1. gaseous GeF4(NCMe), name: (acetonitrile)tetrafluorogermanium: ωB97M-V//ωB97X-D3(BJ) proportion of Ge 4s character in the extra electron's orbital at the fragmented anion geometry 38 %, proportion of F 2p character in the extra electron's orbital at the fragmented anion geometry 35 %, proportion of Ge 4p character in the extra electron's orbital at the fragmented anion geometry 20 %, proportion of the fragmented anion's extra-electron orbital not accounted for by shells occupied in the isolated atoms 5 %, √⟨r²⟩ for the orbital holding the added electron in the fragmented anion 1.7 Å